transition-state theory on HSE06-D3(BJ)//r2SCAN+rVV10 predicts that the reaction O-[C4H12NSi]* + MoCp2H2 → O-MoH(C5H5)2* + [C4H12NSi]H (MoCp2H2 = bis(cyclopentadienyl)dihydridomolybdenum) at a full inhibitor layer of bis(dimethylamino)dimethylsilane (bound by SiMe2(NMe2)2 + H* → SiC4H12N* + C2H7N; 2.1 per nm²) on amorphous SiO2 with 4.1 OH per nm² (1.45 nm² cell, gas at 10 Pa) (remark: not checked against measurements; from a constrained structure, not a true saddle; one patch of a glass that a learned potential made; the slab has a lower form; with estimated vibrations) has a log10 of the net rate per site in s⁻¹, ignoring competing reactions (150 °C) of -40.0, a log10 of the net rate per site in s⁻¹, ignoring competing reactions (250 °C) of -32.4 and a log10 of the net rate per site in s⁻¹, ignoring competing reactions (350 °C) of -27.3.
HSE06 (partly with r2SCAN force constants) + T-matrix and Boltzmann transport gives Al on Zn's site in ZnInGaO4 (R3m) (ordered model, charge +1, no free-carrier scattering, 1e20 defects/cm³, 300 K, relaxation-time approximation) (remark: the same calculation in r2SCAN missed its lab check on dopants that give free carriers; the defect's scattering is probably a little low; the real, disordered material conducts heat much less well) a phonon frequency (below which 50% of the heat is carried) of 1.7 THz and a phonon mean free path (below which 50% of the heat is carried) of 200 nm.
HSE06 + Boltzmann transport with a constant mean free path gives MgCu2-type Al2Sr (structure optimized with r2SCAN) (remark: not checked against measurements) a transverse orbital magnetoresistance Δρ/ρ (averaged over three axes, with field times mean free path at 100 T nm) of 1.3 %, a transverse orbital magnetoresistance Δρ/ρ (averaged over three axes, with field times mean free path at 1000 T nm) of 43 %, a longitudinal orbital magnetoresistance Δρ/ρ (averaged over three axes, with field times mean free path at 100 T nm) of 0.48 % and a longitudinal orbital magnetoresistance Δρ/ρ (averaged over three axes, with field times mean free path at 1000 T nm) of 9.8 %.
GGA-PBEsol gives the band of the symmetric Si-C stretch of CH3 bonded to Si (one mode per cell) at the reacting site after the step Si-H* + SiMe3(NMe2) → Si-SiMe3* + HNMe2 on fully H-covered Si(110) surface (one terminal H per first-layer Si) (1.3 nm² supercell) (remark: the product may have lower forms) a harmonic wavenumber of 621 cm-1.
r²SCAN predicts that a complex of a hydrogen interstitial and a magnesium-on-silicon substitution in 4H-carborundum (P63mc) (4H polytype, charge 0, C1 but nearly Cs symmetry, local vibrational mode: the highest of 3, mainly a stretch of C-H) (remark: a nearby empty level may soften the modes too much; rough, as the stretch pulls hard on its neighbours) has an isotope shift of the harmonic wavenumber (D in place of the defect's H) of -863.7 cm-1, a harmonic H/D wavenumber ratio (D in place of the defect's H) of 1.370 and an isotope shift of the harmonic wavenumber (¹³C in place of ¹²C at a C 1.08 Å from the defect's H) of -7.7 cm-1.
HSE06-D3//r2SCAN+rVV10 gives SiH4 adsorbed on bare amorphous Al2O3 (coverage 0.90 per nm², reacted: split into SiH3 (on O) and H (on Al), 1 Si-H bond opened) (remark: not checked against measurements; one small patch, and a learned potential made the glass; other products may be lower) a reactive adsorption energy from the gas (negative if exothermic) of -1.51 eV.
HSE06 on r2SCAN geometries gives an H atom (neighbours Zn at 1.71 Å (which has 3 O), Zn at 1.72 Å (3 O); nearest O at 2.79 and 2.88 Å) at an O vacancy holding one H (charge -1; as H on metal; the missing O was bonded to 1 In and 3 Zn; nearest metals Zn at 2.0 Å, Zn at 2.1 Å, Zn at 2.4 Å, In at 2.5 Å and Zn at 3.1 Å) in non-crystalline In-Zn oxide of metal composition In:Zn = 1:3 (remark: such values missed their lab check, which had only other elements; a learned potential made the glass; it may ionize in a larger cell; metals trap two of the electrons, and in HSE06 such forms are almost never as stable as charge +1; includes a lasting rearrangement of the glass) a quadrupole coupling C_Q of ²H of 0.043 MHz and a field-gradient asymmetry η of 0.78.
PBEsol ΔSCF on r2SCAN+rVV10 geometries predicts that a Si atom (bonded to 3 C and Cl) of intact adsorbed SiMe3Cl on a-HfO2 functionalized with OH at 6.7 groups/nm² (adsorbate coverage of 0.84 per nm²) (remark: its lab check passed, but had no case like this; one small patch, and a learned potential made the glass) has a core-level Si 2p3/2 binding energy (from the vacuum level of the adsorbate-free surface, calibrated to one measured line) of 106.12 eV.
HSE06 ΔSCF on r2SCAN geometries gives an O atom (of a hydroxyl; neighbours Zn at 2.08 Å (which has 4 O), Zn at 2.08 Å (4 O), Zn at 2.23 Å (4 O); H at 0.971 Å; 0.97 Å from the defect) at interstitial H (charge +1; as a hydroxyl; nearest metals Zn at 2.5 Å, Zn at 2.6 Å, Zn at 2.6 Å, Zn at 2.7 Å and Zn at 2.7 Å) in non-crystalline In-Zn oxide of metal composition In:Zn = 1:1 (remark: a learned potential made the glass; the structure isn't a minimum in HSE06; includes a lasting rearrangement of the glass; without the cell's charged background, about 0.2 eV higher per unit of positive charge) a core-level O 1s binding-energy shift (relative to its element's mean in the defect-free film) of 2.04 eV.
r2SCAN+rVV10 on rescaled rev-vdW-DF2 geometries gives Ag in place of one Si atom in the top plane of the Si-terminated NiSi2(111) surface (remark: the same calculation in rev-vdW-DF2 missed its lab check on pure metals) a substitution energy (Ag taken from solid Ag, Si returned to solid Si) of 0.77 eV and a segregation energy (from the like site 4.6 Å deep, negative if this site is favored) of 0.07 eV.
B2GP-PLYP-D3(BJ)//ωB97X-D3(BJ) predicts that gaseous LaH2(NH2) (name: amidodihydridolanthanum) (remark: not checked against measurements) has a vertical ionization energy of 8.43 eV, an adiabatic ionization energy (the cation is rearranged) of 6.33 eV, a vertical electron affinity of 0.47 eV, an adiabatic electron affinity of 0.59 eV and an anion vertical detachment energy of 0.66 eV.
rev-vdW-DF2 with spin-orbit coupling gives a 5-layer stack of BN in Ab Bc Ca Ab Ca stacking (sites lettered from the bottom, anions in capitals) (remark: not checked against measurements) a conduction band minimum relative to the vacuum above (at M) of -1.772 eV, a share of the conduction band minimum on layer 1 from the bottom of 2 %, a share of the conduction band minimum on layer 2 from the bottom of 13 %, a share of the conduction band minimum on layer 3 from the bottom of 29 %, a share of the conduction band minimum on layer 4 from the bottom of 48 % and a share of the conduction band minimum on layer 5 from the bottom of 7 %.